Simulation summary

PBE+D3 predicts that ordered Mg0.5Zn0.5Te (P3m1, #156) (biaxially strained by +2.4% in the (0001) plane, cell otherwise fixed) has a hole eff. mass (directional harmonic avg.) of 0.305 m0, an elastic strain energy of 9.917 meV per atom and a mean biaxial stress (tension positive) of 2.089 GPa.

PBEsol gives InGaAl2Se6 (R3) (+2% uniaxial strain along [11-20], other dimensions held) an elastic strain energy of 3.046 meV per atom and an axial stress under uniaxial loading (tensile positive) of 2.337 GPa.

PBE predicts that BaSn2S3 (Cmcm) has a calculated energy gap of 0.0 eV.

revPBE predicts that ZnNi2O4 (Fd-3m) (spins alternating (001) planes) (remark: doubtful: it includes the strain energy of another functional's geometry) has a total energy relative to the FM-initialised calculation of 24.16 meV per Ni atom.

LDA predicts that PbGa5P4 (R3m, #160) has a DOS within ~0.2 eV of E_F of 0.098 states/eV per atom.

PBEsol predicts that ordered Cd0.5Hg2.5Sb2 (P-42m, #111) (remark: doubtful) has a DOS within ~0.2 eV of E_F of 0.410 states/eV per atom.

r²SCAN+rVV10 gives YTaSe4 (P-6m2, #187) (remark: doubtful: it includes the strain energy of another functional's geometry) an enthalpy of formation of -1.0 eV/atom.

PBE gives karelianite (divanadium trioxide) (strained +1.5% in shear between [11-20] and [1-100]) (remark: doubtful) a DOS within ~0.2 eV of E_F of 0.262 states/eV per atom and a spin polarization ratio near the Fermi energy of 33.98 %.